{"compound": "hexagonal boron nitride", "system": "Au interstitial (Au_{i})", "method": "r²SCAN+rVV10", "d_NN(Au–N) at q = +1 [Å]": 2.13, "d_NN(Au–B) at q = 0 [Å]": 2.16, "d_NN(Au–B) at q = -1 [Å]": 2.07}
{"compound": "β-silicon nitride", "system": "Au dopant on a Si site (Au_{Si})", "method": "r2SCAN", "remark": "this charge state isn't settled", "d_NN(Au–N) at q = +1 [Å]": 1.95, "Au off-site displacement, q = +1 [Å]": 0.34, "d_NN(Au–N) at q = 0 [Å]": 1.96, "Au off-site displacement, q = 0 [Å]": 0.37, "d_NN(Au–N) at q = -1 [Å]": 1.98, "Au off-site displacement, q = -1 [Å]": 0.37}
{"compound": "Si2ON2 (disilicon dinitride oxide)", "space_group": "Cmc21", "system": "Au dopant on a Si site (Au_{Si})", "method": "HSE06", "d_NN(Au–N) at q = -2 [Å]": 1.99, "Au off-site displacement, q = -2 [Å]": 0.61, "d_NN(Au–O) at q = -3 [Å]": 2.00, "Au off-site displacement, q = -3 [Å]": 0.87, "d_NN(Au–Si) at q = -5 [Å]": 2.22, "Au off-site displacement, q = -5 [Å]": 1.04}